First-principles data

We ran r2SCAN with HSE06 band edges on Mg on Al's site in Ca3Al2Si3O12 in Ia-3d (remark: further charges may be stable) and found that its photoluminescence linewidth at 300 K for recombination of a conduction-band electron with the defect in charge state 0 is 0.77 eV. When the (010) face of YDS in #11 (terminated by a half layer of Y, with 2 O beneath) is calculated with DFT (r2SCAN), the filled surface-state level above Ev is 0.30 eV, the empty surface state depth below EC is 0.83 eV and the isotropic surface stress f (tensile positive) is -0.8 N/m. When the (0001) face of Sc₂Al in #194 (terminated by a half layer of Sc, with ScAl beneath) is calculated with DFT (r2SCAN), the surface relaxation Δz of the outer Sc atoms (relative to the slab center, outward positive) is -0.13 Å. We ran DFT (r2SCAN) on the (111) face of antiperovskite Y₃SnC (terminated by a half layer of C, with Y₃Sn beneath) and found that its surface energy γ is 1.56 J m⁻². When an interstitial H atom (Hᵢ) in tetragonal strontium magnesium molybdenum oxide is calculated with r2SCAN with HSE06 band edges (remark: further charges may be stable), the (+/0) level relative to the valence band maximum is 2.89 eV and the (+/0) level's depth below the conduction band minimum is 0.66 eV. When Cu diffusing interstitially in tetragonal strontium titanium oxide (q = +2, unpaired electrons: 1) is calculated with hybrid DFT (HSE06), the 3D migration energy barrier Em is 1.92 eV. We ran hybrid DFT (HSE06) on S on the N site (S_N) in Ca₄SiN₄ in #14 (site multiplicity 4, Wyckoff letter e, coordinates 0.4 0.53 0.6) and found that its (+/0) level relative to the valence band maximum is 2.43 eV and its (+/0) level's depth below the conduction band minimum is 0.03 eV. When a vacancy on the Se sublattice (V_Se) in YAgSe₂ in #19 (4a site (0.23, 0.59, 0.73), most favorable growth conditions for the defect) is calculated with r2SCAN with HSE06 band edges (remark: further charges may be stable), the midgap formation energy is 2.54 eV.